Calculated properties

Σ57 (871)[-111] symmetric tilt grain boundary in fcc Cu | DFT-r2SCAN (remark: a lower structure may exist; may depend on the cell's size) | shortest Cu-Cu distance 2.29 Å
copper substituted on the Al sublattice at the symmetric (101)[010] tilt grain boundary in θ-CuAl2, 4.34 solute atoms per nm² | DFT-r2SCAN (remark: a lower structure of the clean boundary exists) | shortest Cu-Cu distance 2.42 Å | shortest Cu-Al distance 2.44 Å | Bader charge of the Cu solute -1.47 e | expansion normal to the boundary, relative to the clean one -0.09 Å
wurtzite copper hydride | rev-vdW-DF2 | shortest Cu-Cu distance 2.815 Å | shortest Cu-H distance 1.733 Å | shortest H-H distance 2.815 Å